Crystal & Case & Method & Remark & Activation barrier (from the adsorbed state) [eV] & Transition-state energy (relative to the separated reactants) [eV] & Reverse barrier (from the adsorbed products) [eV] \\
\hline
α-AlF3(01-12) at its sixfold site & ligand transfer F* + AlCl(CH3)2 → CH3* + AlFCl(CH3), which hands CH3 to a top Al atom (originally bonded to 6 F; already with 1 CH3 in place of as many F), 1.92 nm² cell & rev-vdW-DF2//r2SCAN+rVV10 & r2SCAN+rVV10 missed its lab check on barriers; a lower path may exist & 2.10 & 0.23 & 0.53 \\